BEEF-vdW gives Ir3Co4 (Imm2) (remark: not the ground state) an electronic density of states near the Fermi level (within about 0.4 eV) of 1.308 states/eV per atom, a spin polarization around the Fermi energy of -18.27 % and a largest local spin magnetic moment μ_spin of 1.616 μB.
SG4 predicts that the point defect Co_{Cr} in CrN (I4/m) (1-in-12 replacement) has an electronic density of states near the Fermi level (within about 0.4 eV) of 0.685 states/eV per atom.
SCAN predicts that Ge4SiSn (P1) has an electronic density of states near the Fermi level (within about 0.4 eV) of 0.041 states/eV per atom.
optB88-vdW predicts that the point defect Bi_{Nb} in NbSe4 (C2/c) (1-in-6 replacement) has an electronic density of states near the Fermi level (within about 0.4 eV) of 0.269 states/eV per atom.
HISS gives the neutral point defect Y_{Cu} in CuMg11Y (C2/m) (supercell of 52 atoms) an electronic density of states near the Fermi level (within about 0.4 eV) of 0.382 states/eV per atom.
HSE03 predicts that the point defect P_{N} (site 2 of 3) in CN3Ti3V (R3m) (1-in-12 replacement) has an electronic density of states near the Fermi level (within about 0.4 eV) of 0.318 states/eV per atom.
HISS gives LaMg2Ni9 (R-3m) an electronic density of states near the Fermi level (within about 0.4 eV) of 0.237 states/eV per atom, a spin polarization around the Fermi energy of -3.87 % and a largest local spin magnetic moment μ_spin of 0.712 μB.
LDA gives the point defect Fe_{Al} (2-fold site) in Al9BaNi2 (P6/mmm) (1-in-18 replacement) an electronic density of states near the Fermi level (within about 0.4 eV) of 0.405 states/eV per atom, a spin polarization around the Fermi energy of -27.68 %, a total magnetic moment per cell of 2.324 μB and a largest local spin magnetic moment μ_spin of 2.145 μB.
PBEsol gives the neutral point defect Va_{La} in As4AuLa2Ni3 (P-4m2) (supercell of 30 atoms) an electronic density of states near the Fermi level (within about 0.4 eV) of 0.482 states/eV per atom.
vdW-DF3-opt1 gives Cu5Pt2Rh (I4/mmm) an electronic density of states near the Fermi level (within about 0.4 eV) of 0.818 states/eV per atom.
AM05 gives the point defect Al_{Zn} in Ni2VZn (P4/mmm) (1-in-8 replacement) an electronic density of states near the Fermi level (within about 0.4 eV) of 0.731 states/eV per atom.
PBEsol gives a neutral Cr vacancy in HfCrAl4 (Pmma) (24-atom cell) an electronic density of states near the Fermi level (within about 0.4 eV) of 0.587 states/eV per atom, a spin polarization around the Fermi energy of -2.62 %, a total magnetic moment per cell of 2.057 μB and a largest local spin magnetic moment μ_spin of 1.012 μB.
r2SCAN+SOC gives the neutral point defect Al_{Rh} in Al3Hf2NiRh2Ti (Amm2) (supercell of 27 atoms) an electronic density of states near the Fermi level (within about 0.4 eV) of 0.399 states/eV per atom.
PBEsol gives the point defect Al_{Ge} in Ge4Rh5Sr2 (Fmmm) (1-in-12 replacement) an electronic density of states near the Fermi level (within about 0.4 eV) of 0.375 states/eV per atom.
r2SCAN+SOC gives the point defect Sr_{La} (7-fold site) in La4Ni3Pb4 (R3) (1-in-12 replacement) an electronic density of states near the Fermi level (within about 0.4 eV) of 0.662 states/eV per atom.
HSE06 predicts that Ga substituting for In in Pt8In2P (Cmmm) (1 in 6) has an electronic density of states near the Fermi level (within about 0.4 eV) of 0.367 states/eV per atom.
HSE06 gives the neutral point defect Va_{Fe} (site 1 of 3) in B6Fe5Ni (Amm2) (supercell of 36 atoms) an electronic density of states near the Fermi level (within about 0.4 eV) of 0.229 states/eV per atom, a spin polarization around the Fermi energy of -21.24 %, a total magnetic moment per cell of 28.09 μB and a largest local spin magnetic moment μ_spin of 2.372 μB.
PBEsol predicts that the neutral point defect Va_{Pd} (8-fold site) in AgCu2Pd3 (P4/mmm) (supercell of 24 atoms) (remark: doubtful) has an electronic density of states near the Fermi level (within about 0.4 eV) of 0.957 states/eV per atom.
HSE06 gives a neutral Fe vacancy in TaFe2Pb3O9 (P-3m1) (30-atom cell) an electronic density of states near the Fermi level (within about 0.4 eV) of 0.169 states/eV per atom, a spin polarization around the Fermi energy of -1.30 %, a total magnetic moment per cell of 10.58 μB and a largest local spin magnetic moment μ_spin of 4.027 μB.
BEEF-vdW predicts that the point defect Al_{Sc} (site 2 of 3) in S5Sc5Se (P-1) (1-in-15 replacement) has an electronic density of states near the Fermi level (within about 0.4 eV) of 0.409 states/eV per atom.
PBEsol predicts that ordered Hf0.5Ti0.5Zr4In (C2/m) has an electronic density of states near the Fermi level (within about 0.4 eV) of 1.194 states/eV per atom, a modulus of rigidity (Hill average) of 36.97 GPa, an aggregate Young's modulus Y (VRH) of 99.09 GPa, a max. Γ phonon freq. (computed cell) of 190.2 cm⁻¹, a ΔE_mix vs. Cmmm HfZr4In and Cmmm TiZr4In of 2.227 meV/atom and an isotropic Poisson ratio (VRH) of 0.340.
r2SCAN+SOC predicts that N2YZr (R-3m) has an electronic density of states near the Fermi level (within about 0.4 eV) of 0.218 states/eV per atom.
r2SCAN gives the neutral point defect Sc_{Ge} in CoGe2NiSc (I-4m2) (supercell of 25 atoms) an electronic density of states near the Fermi level (within about 0.4 eV) of 0.513 states/eV per atom, a spin polarization around the Fermi energy of 5.53 %, a total magnetic moment per cell of 5.684 μB and a largest local spin magnetic moment μ_spin of 1.142 μB.
optB88-vdW gives the neutral point defect Va_{Zr} in AgAl2Zr2 (P4/mbm) (supercell of 40 atoms) an electronic density of states near the Fermi level (within about 0.4 eV) of 0.588 states/eV per atom.